Computed values

Task: estimate the HSE06 on r2SCAN geometries result for an In atom (neighbours O at 2.10, 2.12, 2.15, 2.17 and 2.25 Å; H at 2.30 Å; nearest metal Zn at 3.07 Å; 2.28 Å from the defect) at an O vacancy holding one H (charge 0; as H on metal; the missing O was bonded to 2 In, 1 Ga and 1 Zn; nearest metals Ga at 1.8 Å, Zn at 2.0 Å, In at 2.3 Å, In at 3.6 Å and In at 3.7 Å) in a-InGaZnO₄ obtained at a quenching rate of 270 K ps⁻¹ (remark: a learned potential made the glass; this form is never the stable one in HSE06).
Answer: Ns↑ − Ns↓ in the atom's PAW sphere 0.003 electrons, p-orbital spin population in the atom's PAW sphere 0.001 electrons and on-site d spin population (PAW sphere) 0.000 electrons